Simulation summary

| formula | space group | functional | remark | excess enthalpy over a mechanical mixture of P21/m InSbS2Se and P21/m InSbTe2Se [meV per atom] |
|---|---|---|---|---|
| InSbTeSSe | Pm, no. 6 | PET-OMat-S+D3(BJ) (machine-learned potential) | doubtful: the cell and its end members may not have kept one structure | 59.73 |